First-principles data

compound  case  theory  remark  result
bare NiSi(010), in the setting Pnma, whose b is the shortest axis  O atom (bonded to Si and 2 Ni of the surface) of reacted O3 (split into O (on Si) and 2 × O (on Ni and Si)), coverage 0.89 per nm²  RPBE ΔSCF on r2SCAN+rVV10 geometries  its lab check passed, but had no case like this; the thin slab distorts; the surface is metastable, as it has a lower form; other products may be lower  O 1s binding energy (referenced to the Fermi level, calibrated to one measured line) 530.32 eV
the gas-phase dissociation TaF3Cl2⁻ → TaF3Cl⁻ + Cl  -  ωB97M-V//ωB97X-D3(BJ)  not checked against measurements  reaction energy for dissociation at 0 K 4.17 eV